DFT results

| Crystal | Space group | Functional | Formation energy [eV/atom] |
|---|---|---|---|
| Lu6P3As2Bi | C2/m | r2SCAN meta-GGA | -1.58 |